Simulation summary

1. In2Al5GaTe4S4 (space group Cm): r²SCAN+D3(BJ) volume per atom 27 A^3/atom
2. ScNbRuRh (space group F-43m, cubic): DFT-HSE06 computed band gap 0.0 eV
3. LaCrAs2 (space group R-3m): r²SCAN+rVV10 E_f -1.0 eV/atom
4. ScWN3 (space group P2_1/m, monoclinic): DFT-PBEsol static εr 21
5. Cd2Zn4STe5 (space group Cm, monoclinic): DFT-r2SCAN computed band gap 1.3 eV
6. TaWMo2Se8 (space group Cm, monoclinic), neutral selenium vacancy defect (Vac_{Se}) (site 8 of 8), 24-atom host supercell, chemical potentials taken from the elemental phases: OFR2 (remark: doubtful: it includes the strain energy of another functional's geometry) defect formation enthalpy ΔHf 2.8 eV
7. Ca2Zn3Al (space group P6_3/mmc, hexagonal), substitutional gold on the zinc site (Au_{Zn}), substituted fraction x = 1/18: DFT-PBEsol substitutional energy -1.0 eV
8. (10-10) BaCoO2 surface (space group P3_121, trigonal), 11.5-Å-thick slab: DFT-HSE06 computed band gap 2.5 eV
9. (110) TaW2Mo surface (space group P4mm, tetragonal), 4.5-Å-thick slab: PET-OMat-S (machine-learned potential) E_surf 2.9 J m-2
10. orthorhombic RuB2, substitutional beryllium on the ruthenium site (Be_{Ru}), substituted fraction x = 1/8: TM (remark: doubtful: it includes the strain energy of another functional's geometry) substitutional energy 2.3 eV
11. ZrSnS2Se2, substitutional aluminum on the tin site (Al_{Sn}) in a sheet, with 16.7% aluminum and -0.5% equibiaxial strain in the sheet plane: DFT-PBEsol thickness between the outermost atoms 3.220 Å, average bond length at the dopant site (6 nearest neighbors) 2.524 Å, per-atom area change ΔA/A0 0.000 %
12. BiInSb2Te6 (space group Pm, monoclinic), ultrathin sheet, 2 monolayers: r²SCAN+D3(BJ) ⟨dNN⟩ 2.997 Å, thickness between the outermost atoms 17.70 Å, average layer spacing d_avg 10.35 Å